- TaIr (Pmma), (100) face, 20.6 Å film: r²SCAN+SOC surface energy per unit area 2.43 J m-2
- Ni₆BSi₂ (P31m), neutral Ni vacancy defect (Vac_Ni) (13-fold site), 27-atom cell, from the pure elements: r²SCAN E_form 1.03 eV
- CaH2 (Fm-3m): r²SCAN median energy of optical transitions 6.744 eV
- Ca₂Au₃Al₄Si₂ (Cmmm): r²SCAN mean atomic volume 19.5 A^3/atom
- PdSe (R3m), neutral Pd-on-Se antisite (Pd_Se), 30-atom cell, Se-rich: mBEEF (remark: doubtful: it includes the strain energy of another functional's geometry) E_form 1.93 eV
- Pd₂NiTe₂ (Ibam): r²SCAN near-Fermi-level density of states (DOS, window half-width ≈ 0.2 eV) 0.579 states/eV per atom
- L1₂-ordered Pt₃Ag, Ir atom occupying a Pt lattice site (Ir_Pt), 1 in 24: GGA-PBEsol substitution energy 0.72 eV
- BaPdO₃ (C2/m), (100) face, 9.7 Å film: HSE computed Eg 3.31 eV
- ScZrN2 (R-3m), (11-20) surface, 4.8 Å film: HSE (remark: doubtful: it includes the strain energy of another functional's geometry) surface energy per unit area 3.13 J m-2
- EuGa₂Al₂ (I4/mmm), (100) face, 6.3 Å film: HSE work function φ 4.13 eV
- Ti₄VN₄ (I4/m), (001) face, 6.3 Å film: r²SCAN+D3(BJ) work function φ 2.93 eV
- WSi₂O₆ (C2/c), (001) face, 4.8 Å film: PET-OMat-S (machine-learned potential) surface energy per unit area 1.42 J m-2
- La2PdO2 (I4/mmm), (100) surface, 7.9 Å film: GGA-PBEsol VBM depth below vacuum 2.82 eV
- CoAsO4 (C2/m), sheet, 1 layer: HSE06+D3 computed Eg 4.39 eV
- ScZrPtPd, (110) film, about 9 Å thick: HSE near-Fermi-level density of states (DOS, window half-width ≈ 0.2 eV) 0.648 states/eV per atom
- BiSF (P3m1), 2D form, 3 layers: HSE06+D3 computed Eg 1.11 eV
- Ti2NbSi6 (C222), (001) surface, 6.6 Å film: r²SCAN near-Fermi-level density of states (DOS, window half-width ≈ 0.2 eV) 0.894 states/eV per atom
- BaCaZn (C2/m), (010) face, 8.9 Å film: DFT-LDA near-Fermi-level density of states (DOS, window half-width ≈ 0.2 eV) 0.901 states/eV per atom
- VRuCoSi₃ (R3m), Pt atom occupying a Ru lattice site (Pt_Ru), 1 in 4: HSE substitution energy -0.65 eV
- YMnGe (P4/nmm): HSE net magnetization 1.21 Bohr magnetons per atom
- Ba₂Zn₄AlSn₃ (C222), Cu atom occupying a Zn lattice site (Cu_Zn) (site 2 of 3), 1 in 12: r²SCAN substitution energy 0.34 eV
- Sn7Ge2Si7 (P2): optPBE-vdW near-Fermi-level density of states (DOS, window half-width ≈ 0.4 eV) 0.060 states/eV per atom
- Nb₂Si (I4/mcm): mBEEF near-Fermi-level density of states (DOS, window half-width ≈ 0.4 eV) 0.654 states/eV per atom
- HfTaSe₂Te₂ (P-1), neutral Te vacancy defect (Vac_Te) (next to 1 Hf and 2 Ta), 24-atom cell: rVV10 (remark: doubtful: it relaxed to a cell whose proportions differ from the given one's by over 8%) near-Fermi-level density of states (DOS, window half-width ≈ 0.4 eV) 0.489 states/eV per atom